Crystal, System, Theory, Angular deviation from ⟨111⟩ of the motion of the oxygen atom in the defect [deg]
zincblende Si₀.₅Ge₀.₅, "Hᵢ–Oᵢ center, an ordered alloy, charge -1, Cs symmetry, local vibrational mode: the 7th highest of 8, in a phonon gap", DFT-r2SCAN, 27